We ran ωB97M-V//ωB97X-D3(BJ) on the gas-phase dissociative electron attachment e⁻ + Ga(EtCp) → Ga⁻ + EtCp (remark: not checked against measurements; an atom's spin-orbit lowering may be too small) and found that its minimum energy thermochemically required for the reaction at 0 K is 3.34 eV.
We ran rev-vdW-DF2//r²SCAN+rVV10 on the reaction O(surface) + Cl2(g) → 2 Cl(surface) + 1/2 O2(g) on α-quartz SiO₂(0001) after exchange of 7.0 O/nm² for Cl at a Cl:O ratio of 2:1, starting from the bare siloxane termination (in-plane supercell area: 1.44 nm2) (remark: not checked against measurements; a rebuilt layer, which a real surface needn't reach) and found that its average ΔE of reaction over the coverage range from zero to the present coverage is 0.78 eV.
When the etch step (*Ge)(*GeH)(*Si)Si(OH) + HF(g) → (*Ge)(*GeH)(*Si)SiF + H2O(g) (HF replacing OH) on Si0.5Ge0.5(100), with OH on each dimer's Si and H on its Ge, on alternate sides of the row (at the Si that starts bonded to O at 1.66, Si at 2.36, Ge at 2.40 and Ge at 2.47 Å, whose 1.66 Å bond breaks, 1.22 nm² cell) is calculated with HSE06-D3(BJ)//r²SCAN+rVV10 with a CCSD(T) cluster correction (remark: r2SCAN+rVV10 missed its lab check on barriers; one random arrangement of the alloy), the activation barrier relative to the adsorbed reactants is 1.30 eV, the barrier height relative to the separated reactants is 0.70 eV and the backward barrier from the surface-bound products is 1.36 eV.
We ran PBEsol on HSE06 geometries on a pair made of a H interstitial and a native O interstitial in alpha-aluminum oxide (charge 0, spin 1/2, about C1 symmetry, nucleus: Al with 6 O at 1.84 to 2.06 Å, 1.89 Å from the atom with the most spin) (remark: this charge is never the stable one) and found that its Voronoi atomic spin population ρ is -0.004 electrons.